Simulation summary

With DFT-PBE, we obtain for As on the N site (next to 2 Hf and 4 Zr) in Hf1 N2 Zr1 (P4/mmm) (1 in 16) a D(E) averaged from about 0.4 eV below to about 0.4 eV above EF of 0.301 states/eV per atom.
With DFT-PBE, we obtain for Pd1 Sb2 (Pa3̄) a D(E) averaged from about 0.4 eV below to about 0.4 eV above EF of 0.348 states/eV per atom.
Calculations on B2 NiAl (Pm-3m) with DFT-PBEsol yield a D(E) averaged from about 0.4 eV below to about 0.4 eV above EF of 0.442 states/eV per atom.
With PBE+D3(BJ), we obtain for a neutral Ti interstitial in ZrTiBr3Cl3 (P31m) (24-atom cell) a D(E) averaged from about 0.4 eV below to about 0.4 eV above EF of 0.499 states/eV per atom, a near-EF spin polarization of 62.26 %, a net spin magnetization integrated over the cell of 5.451 μ_B and a largest single-site spin moment (m_max) of 1.600 μ_B.
With DFT (LDA), we obtain for Ga substituting for Hg in HgTi3 (Pm-3m) (1 in 8) a D(E) averaged from about 0.4 eV below to about 0.4 eV above EF of 1.267 states/eV per atom.
With vdW-DF-cx, we obtain for H on the C site in C1 Si3 (R3̄m) (1 in 8) (remark: doubtful) a D(E) averaged from about 0.4 eV below to about 0.4 eV above EF of 0.197 states/eV per atom.
Calculations on Ni1 Pt3 Si4 (I4mm) with DFT-PBE yield a D(E) averaged from about 0.4 eV below to about 0.4 eV above EF of 0.223 states/eV per atom.
With DFT-r2SCAN, we obtain for antiperovskite Ni₃CdC (Pm3̄m) (remark: doubtful) a D(E) averaged from about 0.4 eV below to about 0.4 eV above EF of 0.630 states/eV per atom.
With RPBE, we obtain for a neutral Co-on-Ti antisite in Co1 Ge2 Si2 Ti1 (R3m) (24-atom cell) a D(E) averaged from about 0.4 eV below to about 0.4 eV above EF of 0.477 states/eV per atom.
Calculations on Fe2ZnHgSb4 (P-3m1) with DFT-PBEsol yield a D(E) averaged from about 0.4 eV below to about 0.4 eV above EF of 0.798 states/eV per atom, a near-EF spin polarization of -47.58 % and a largest single-site spin moment (m_max) of 1.310 μ_B.
With DFT (LDA), we obtain for Sn substituting for Ti (site 2 of 2) in HfTi3N4 (R-3m) (1 in 12) a D(E) averaged from about 0.4 eV below to about 0.4 eV above EF of 0.421 states/eV per atom.
With DFT-PBEsol, we obtain for Cr on the Mo site in Mo1 W3 (Cmmm) (11.1% Cr) a D(E) averaged from about 0.4 eV below to about 0.4 eV above EF of 0.539 states/eV per atom.
Calculations on Bi on the Te site (next to 3 Cd and 3 Mg) in Cd1 Mg4 Se1 Te4 (R3̄m) (1 in 12) with optB88-vdW yield a D(E) averaged from about 0.4 eV below to about 0.4 eV above EF of 0.198 states/eV per atom.
Calculations on a neutral missing W atom in O4 Ta1 W1 (Cmmm) (24-atom cell) with DFT-PBEsol yield a D(E) averaged from about 0.4 eV below to about 0.4 eV above EF of 0.271 states/eV per atom.
Calculations on S substituting for Se in PdSe2 (Pa-3) (1 in 16) with rVV10 yield a D(E) averaged from about 0.4 eV below to about 0.4 eV above EF of 0.573 states/eV per atom.
Calculations on Al1 La1 Ru1 (Imma) with PBE+SOC yield a D(E) averaged from about 0.4 eV below to about 0.4 eV above EF of 0.737 states/eV per atom.